Calculated properties

formula  space group  case  method  remark  result
Pb2SnTe4Zn  P4/mmm  -  rSCAN  -  density of electronic states g(E) within roughly 0.2 eV on either side of the Fermi level 0.150 states/eV per atom
Mn4Pt5  I4/mmm  -  PBEsol  not the ground state  calculated density 15.36 g/cc; mean nearest-neighbor separation 2.690 Å; lattice parameter a 8.292 Å; lattice constant c 3.758 Å; average distance from the Pt site to its 8 nearest neighbors 2.715 Å
CaTi2O4-type Al2MgO4  -  +3.6% (001) biaxial strain  HSE06  -  calculated E_gap 6.28 eV
AsPd2Te3  P-3m1  -  rev-vdW-DF2  -  volume 24.2 Å^3/atom
As2GeLa6  Amm2  -  LDA  doubtful: the cells may differ in a second way, such as a distortion that only some of them made, so their differences needn't come from the stated change  density of electronic states g(E) within roughly 0.2 eV on either side of the Fermi level 1.175 states/eV per atom
AuBiF6  Fm-3m  -  SevenNet-l3i5 (machine-learned potential)  -  volume 20.9 Å^3/atom
AgCa2CuMnO2S2  I-4m2  -  PBEsol  -  E_form -1.47 eV/atom
Al3Ni2Pt  P4/mmm  same cell size and shape as MnNi2Al3  PBEsol  -  density of electronic states g(E) within roughly 0.4 eV on either side of the Fermi level 0.393 states/eV per atom